Computed values

## decomposition of CH2N* into CH2* and N* over Ni/Si-terminated NiSi(010) (lattice constants ordered b < a < c)
RPBE//rev-vdW-DF2 results
remark: not checked against measurements
reaction energy (each species adsorbed separately): -0.85 eV

## O_i near the SiO2/Si3N4 interface, d = 1.4 Å from interface 2 into the a-Si3N4, q = +2: bonded to 2 Si, q = -2: bonded to 2 Si, Fermi level at the valence-band maximum of amorphous Si3N4, relative to O2 molecules
HISS results
remark: one site in one model; not checked against measurements
formation energy (charge 0): -0.40 eV